First-principles data

Calculations on NaPaF6 in P42/m with r2SCAN+rVV10 yield a modulus of rigidity (G) of 23 GPa and a tensile modulus of 60 GPa.